Computed values

At the CCSD(T)//ωB97X-D3(BJ) level, the ligand redistribution TiCl₄(g) + Si₂H₆(g) → TiHCl₃(g) + SiH₃SiH₂Cl(g) (remark: not checked against measurements) shows a reaction enthalpy at 298 K of 89.5 kJ/mol.
At the r²SCAN-D4//ωB97X-D3(BJ) level, the gas-phase dissociative electron attachment e⁻ + Ir(EtCp)2 → Ir(EtCp)⁻ + EtCp (remark: not checked against measurements) shows a thermochemical threshold energy at 0 K of 3.25 eV.
According to LC-ωPBE, a Si dangling bond (backed by three Si, a centre of the Pb family) near the interface of Si₂N₂O/Si(001) interface (0.8 Å into the Si from interface 1, total charge 0, reaction: Si• + H2 → Si-H + H) (remark: one path at one site in one model; the released atom ends up bonded, not free; an end point may not be fully relaxed; the same calculation in HSE06 missed its lab check) has an energy of the initial state relative to the neutral dangling bond alone and H2 in the gas of 0.42 eV, an energy of the transition state relative to the neutral dangling bond alone and H2 in the gas of 1.28 eV and a reaction energy from separated reactants to separated products of 1.16 eV.
According to r²SCAN+rVV10, a single Cu adatom on Cu(100) with Ir in a quarter of its top layer (remark: not checked against measurements; the adatom is partly embedded, or the surface buckles under it; probably depends on the cell's size; the added element's arrangement is assumed) has a barrier for exchange with a surface atom of 0.781 eV.
According to PBEsol on r²SCAN geometries, 1/2[110](001) slip in ZnTe (F-43m, No. 216) (interplanar spacing 1.53 Å at the slip plane) (remark: not checked against measurements) has a unstable stacking fault energy (relaxed only along the normal) of 1379 mJ/m².
According to rev-vdW-DF2, an ordered monolayer of the carboxylic acid C19H38O2 (R-COOH → RCOO* + H*, R = octadecyl, H* on a surface anion) on clean anatase TiO₂(101) surface (grafting density 2.58 molecules/nm², 1 per simulation cell) (remark: this kind of calculation missed its lab check) has a monolayer thickness (from the uncoated surface's top atom to the molecules', not counting H) of 12.3 Å.
At the r²SCAN+rVV10 level, Be/O co-substituted wurtzite Al₀.₇₅Sc₀.₂₅N (4.17% of cation sites Be, 4.17% of anion sites O) (zero stress, single Al₃₄Sc₁₂Be₂N₄₆O₂ SQS, lowest-energy unconstrained switching path found, 48 f.u. reversed) shows a volume per cation site (at the transition state) of 22.50 Å³, a c/a ratio (at the transition state) of 1.528 and a calculated band gap (at the transition state) of 3.31 eV.
According to HSE06 on r²SCAN geometries, a Ga atom (with a share of the trapped electrons; neighbours O at 1.85, 1.90 and 1.95 Å; nearest metal In at 2.68 Å; 1.79 Å from the defect) at an O vacancy (charge 0; the missing O was bonded to 1 In, 1 Ga and 2 Zn; nearest metals Ga at 1.8 Å, In at 2.3 Å, Zn at 2.5 Å, Zn at 2.5 Å and Zn at 3.2 Å) in amorphous InGaZnO4 (remark: such values missed their lab check; a learned potential made the glass; the sign means little, as η is near 1) has a quadrupole coupling C_Q of ⁷¹Ga of -23.5 MHz and a field-gradient asymmetry η of 0.90.
At the HSE06 level, C on O's site next to C on Si's site in alpha-quartz SiO2 (P3221) (charge -1, spin 1/2, about C1 symmetry, nucleus: C with 3 O at 1.39 to 1.42 Å and 1 C at 1.50 Å, part of the defect, 1.5 Å from the atom with the most spin) (remark: this charge is never the stable one) shows a principal ¹³C hyperfine value (smallest in size) of -27.0 MHz, a principal ¹³C hyperfine value (middle in size) of -30.6 MHz, a principal ¹³C hyperfine value (largest in size) of -33.1 MHz and a core-polarization part of the isotropic ¹³C hyperfine coupling of 2.13 MHz.
According to HISS, the point defect Ta_{Si} in β-Si₃N₄ (total magnetic moment 1 μB for q = 0 and 0 μB for q = -1) (remark: the spin is unsure; a lower electronic state was found; such values missed their lab check) has an emission width at 0 K (electron capture at charge 0) of 0.50 eV and an emission width at 0 K (hole capture at charge -1) of 0.62 eV.
At the RPBE level, substitutional Cu on Al sites at the Al₃Sc(111)/TiN(111) interface (N-terminated TiN) (one solute per 0.87 nm² of interface, lattice-matched at 1:4 surface cells with a 0° twist, mismatch strain of -3.4% and -3.4% taken up by TiN) (remark: not checked against measurements; an idealized interface, with no sites tried inside the TiN) shows a segregation energy from a substitutional site in bulk Al3Sc (negative if bound) (most stable site) of 0.09 eV.
According to r²SCAN-D4//ωB97X-D3(BJ), gaseous SiH2(C2H4) (name: (ethylene)dihydridosilicon) (remark: not checked against measurements) has a vertical ionization energy of 9.14 eV and an adiabatic ionization energy of 8.26 eV.